Pb4Zn2Se5Te (P-3m1) by DFT-HSE06 => elastic constant C11 66.03 GPa, elastic constant C12 56.87 GPa, elastic constant C13 40.79 GPa, elastic constant C33 90.43 GPa, elastic constant C44 21.72 GPa
TiIrCoPt (F-43m) by MACE-MPA-0 (machine-learned potential) (remark: doubtful: the cell is unstable against strain in DFT) => elastic constant C11 136.2 GPa, elastic constant C12 266.2 GPa, elastic constant C44 52.35 GPa